Crystal  Space group  Method  Result
C6H6BrN5  P2_1  r2SCAN+rVV10  conduction-band effective mass along a 3.1 m₀; conduction-band effective mass along b 15 m₀
RbLiCd3O4  Cm  DFT (r2SCAN)  electron effective mass m* along a direction tilted 8° from the reciprocal axis a* 0.26 m₀; conduction-band effective mass along b 0.28 m₀; electron m* at 8° relative to the c axis 0.31 m₀
C10H10Br8N2Sn  P-1  r2SCAN+rVV10  me* at 12° from [10−1] 1.1 m₀; electron effective mass at 12° from the normal to the ac plane 3.3 m₀; me* at 12° from [101] 9.1 m₀
AlNb3(PO4)6  R3  DFT (r2SCAN)  effective mass of electrons in the (001) plane 6.9 m₀; effective mass of electrons along the crystallographic c axis 6.3 m₀